DFT results

surface obtained by adding 4.7 Cl atoms per nm² to bare W(110), recoil ejection of Cl from the surface, 0.85 nm² slab at 0 K, outermost Cl with 3 bonds to substrate W, launched at 4.457 eV along the outward normal, single run by r2SCAN molecular dynamics -> magnetic moment within the Cl's atomic spheres (at 10.52 fs) 0.00 μB, magnetic moment within the Cl's atomic spheres (at 23.13 fs) 0.00 μB, magnetic moment within the Cl's atomic spheres (at 38.07 fs) 0.00 μB, magnetic moment within the Cl's atomic spheres (at 52.86 fs) 0.00 μB, magnetic moment within the Cl's atomic spheres (at 73.99 fs) 0.00 μB, magnetic moment within the Cl's atomic spheres (at 98.76 fs) 0.00 μB
surface obtained by adding 4.0 Cl atoms per nm² to bare Ru(0001), recoil ejection of Cl from the surface, 0.76 nm² slab at 0 K, outermost Cl with 3 bonds to substrate Ru, launched at 4.087 eV along the outward normal, single run by r2SCAN molecular dynamics -> magnetic moment within the Cl's atomic spheres (at 12.94 fs) 0.00 μB, magnetic moment within the Cl's atomic spheres (at 24.23 fs) 0.00 μB, magnetic moment within the Cl's atomic spheres (at 40.61 fs) 0.00 μB, magnetic moment within the Cl's atomic spheres (at 61.39 fs) 0.00 μB, magnetic moment within the Cl's atomic spheres (at 82.69 fs) 0.34 μB
β-Si3N4(0001) with 6.0 NH2 and 6.0 NH per nm², then modified (NH2 replaced by Cl: 0.7 per nm²), recoil ejection of Cl from the surface, Cl atom 0.48 Å below the topmost atom, with 1 Cl-Si bond to the surface, 6.45 eV recoil along the outward surface normal, 1.50 nm² cell, 0 K, single trajectory by r2SCAN molecular dynamics (remark: the fragment may still share charge with the slab where its flight was stopped) -> magnetic moment within the Cl's atomic spheres (at 8.8 fs) 0.00 μB, magnetic moment within the Cl's atomic spheres (at 19.3 fs) 0.00 μB, magnetic moment within the Cl's atomic spheres (at 29.8 fs) 0.00 μB, magnetic moment within the Cl's atomic spheres (at 40.3 fs) 0.00 μB, magnetic moment within the Cl's atomic spheres (at 52.3 fs) 0.00 μB
chlorinated monoclinic HfO2(-111), with 2.3 terminal Cl and 6.9 bridging Cl per nm², recoil ejection of Cl from the surface, single recoil event of 6.276 eV, Cl knocked outward at 0° to the surface normal, starting 0.69 Å below the highest atom, 2 Cl-Hf bonds to the substrate, 1.31 nm² supercell at 0 K by r2SCAN molecular dynamics -> magnetic moment within the Cl's atomic spheres (at 98.29 fs) 0.30 μB
Si(111) with an on-top H monolayer (one per top Si) plus an additional 1.7 HCl per nm², recoil ejection of Cl from the surface, Cl atom 0.26 Å below the topmost atom, with 1 Cl-Si bond to the surface, 4.911 eV recoil along the outward surface normal, 1.15 nm² cell, 0 K, single trajectory by r2SCAN molecular dynamics -> magnetic moment within the Cl's atomic spheres (at 10.28 fs) 0.00 μB, magnetic moment within the Cl's atomic spheres (at 22.83 fs) 0.00 μB, magnetic moment within the Cl's atomic spheres (at 38.23 fs) 0.00 μB, magnetic moment within the Cl's atomic spheres (at 55.83 fs) 0.36 μB, magnetic moment within the Cl's atomic spheres (at 80.03 fs) 0.45 μB
α-cristobalite SiO2(101) with 4.9 single silanols per nm², then modified (added HCl: 1.2 per nm²), recoil ejection of Cl from the surface, kick along the outward normal to the Cl atom, which has no covalent bonds to the surface and is outermost, 1.63 nm² cell at 0 K, one trajectory after a recoil of 6.161 eV by r2SCAN molecular dynamics -> magnetic moment within the Cl's atomic spheres (at 8.8 fs) 0.00 μB, magnetic moment within the Cl's atomic spheres (at 19.3 fs) 0.00 μB, magnetic moment within the Cl's atomic spheres (at 28.3 fs) 0.00 μB, magnetic moment within the Cl's atomic spheres (at 38.8 fs) 0.00 μB, magnetic moment within the Cl's atomic spheres (at 49.3 fs) 0.00 μB, magnetic moment within the Cl's atomic spheres (at 61.3 fs) 0.00 μB
initially bare TiN(100), then modified (added Cl: 8.4 per nm²), recoil ejection of Cl from the surface, kick along the outward normal to the Cl atom, which has 1 Cl-Ti bond to the surface and is outermost, 0.71 nm² cell at 0 K, one trajectory after a recoil of 3.678 eV by r2SCAN molecular dynamics -> magnetic moment within the Cl's atomic spheres (at 13.73 fs) 0.00 μB, magnetic moment within the Cl's atomic spheres (at 26.57 fs) 0.00 μB, magnetic moment within the Cl's atomic spheres (at 46.21 fs) 0.00 μB, magnetic moment within the Cl's atomic spheres (at 71.48 fs) 0.30 μB